First-principles data

alpha-tantalum hemicarbide (space group P-3m1, #164), Lu<sub>Ta</sub>, 1 in 18 / PET-OMat-S (machine-learned potential) / substitution energy: 1.1 eV
BaSr3Cu2Si4O14 (space group Cm) / DFT-PBEsol (remark: doubtful: the gap is so narrow that the bands may be inverted) / average electron effective mass: 1.41 m₀
Heusler Co2MnGa (space group Fm-3m), Al substituting for Mn, 1 in 8 / PET-OMat-S (machine-learned potential) / substitution energy: -0.7 eV
SrMnTeO6 (space group P312), (11-20) surface, 10.2 Å film / DFT-r2SCAN / electron affinity (EA): 4.9 eV
CuHg2GaTe3S (space group Cm) / DFT-PBEsol / mean atomic volume: 28 Å³/atom
Sr<sub>2</sub>Ir, film with its surfaces parallel to the (110) planes, about 8 Å thick, with Co for the outermost Ir / PBEsol+SOC / electronic density of states near the Fermi level (within about 0.2 eV): 1.319 states/eV per atom / largest atomic spin magnetic moment: 1.304 μB / largest orbital moment magnitude on any atom: 0.191 μB
PdCrO<sub>4</sub> (space group I4<sub>1</sub>md, #109), (110) facet, 6.7 Å film / DFT-r2SCAN / average nearest-neighbor distance: 1.816 Å / film thickness measured between the outermost atomic centers: 6.249 Å / minimum nearest-neighbour distance: 1.682 Å
Ca3Mg3In8 (space group C2/m), neutral Mg vacancy (next to 4 In and 4 Mg), 28-atom cell / DFT-r2SCAN / electronic density of states near the Fermi level (within about 0.4 eV): 0.337 states/eV per atom